Crystal  Space group  Functional  Ideal switching field [MV/cm]
orthorhombic As1 Bi1 Ca2 O6  Cmc2_1  a switching path (energies and Berry phases in r2SCAN)  64.4
TlTaWO6  Ima2  a switching path (energies and Berry phases in r2SCAN)  6.2
BaMgF4  Cmc21  a switching path (energies and Berry phases in r2SCAN)  15.8
LiNbO3-type FeScO3  -  a switching path (energies and Berry phases in r2SCAN+U)  36.6
wurtzite BeO  P63mc  a switching path (energies and Berry phases in r2SCAN)  81.9